DFT results

WCoNi2 in I4/mmm, (100) surface, 3.5 Å film | HSE06 (remark: doubtful: the cells may be in different spin or electronic states, so their differences needn't come from the stated change) | density of states within about 0.2 eV of the Fermi energy 0.644 states/eV per atom
VPtS4 in C2/m, sheet, 2 layers | rVV10 | work function φ 6.03 eV